First-principles data

compound  space group  case  method  remark  result
triclinic ordered Sc$_{3}$AsTe$_{1.5}$Se$_{0.5}$  No. 2  iodine substituting for tellurium (site 1 of 2), 1 out of 9  BEEF-vdW  doubtful: it includes the strain energy of another functional's geometry  substitution energy 0.7 eV
monoclinic InSb$_{3}$Se$_{6}$  No. 11  (010)-oriented surface, t$_{film}$ = 4.1 Å  N12  doubtful: it includes the strain energy of another functional's geometry  specific surface energy 0.1 J/m^2